First-principles data

| Crystal | System | Functional | Remark | Born effective charge Z* of Mg (average) [e] | Born effective charge Z* of Hf (average) [e] | Born effective charge Z* of Zr (average) [e] | Born effective charge Z* of W (average) [e] | Born effective charge Z* of O (average) [e] |
|---|---|---|---|---|---|---|---|---|
| tetragonal polymorph of Hf0.5Zr0.5O2 (P42/nmc) with 6.25% of its cation sites taken by Mg and 6.25% by W | stress-free, one quasi-random Hf14Zr14Mg2W2O64 cell | r²SCAN+rVV10 | the tetragonal cell is distorted, and is tetragonal only on average | 2.31 | 5.28 | 5.38 | 6.73 | -2.61 |